DFT results

Cu(111) (clean surface), surface Cu atom (bonded to 9 Cu, and to F of the adsorbate; level with the adsorbate-free surface's top heavy atom; one of 3 alike) beside adsorbed atomic F, 1.14 nm⁻² coverage | PBEsol ΔSCF on r²SCAN+rVV10 geometries (remark: its lab check passed, but had no case like this) | Cu 2p3/2 binding energy (referenced to the Fermi level, calibrated to one measured line) 932.34 eV | XPS chemical shift of Cu 2p3/2 from the substrate component -0.47 eV